Simulation summary

| formula | space group | system | functional | result |
|---|---|---|---|---|
| TlCdN<sub>3</sub>O<sub>6</sub> | R3 | - | r2SCAN+rVV10 | heat of formation -0.54 eV per atom |
| CrTe5 | P2/m | - | DFT-r2SCAN | ρ 6.34 g/cm³; formation energy with respect to competing phases 64 meV per atom; cohesive energy of the solid 2.60 eV per atom; D(E<sub>F</sub>) 0.24 per eV per atom |
| Ca<sub>5</sub>Sb<sub>2</sub>Te<sub>2</sub> | C2/m | - | r2SCAN+rVV10 | volume 36.2 Å³/atom |
| Ti<sub>3</sub>Hf<sub>5</sub>N | P6<sub>3</sub>/mcm | non-spin-polarized | DFT-r2SCAN | ρ 10.52 g/cm³; cohesive energy of the solid 5.83 eV per atom; D(E<sub>F</sub>) 1.195 per eV per atom |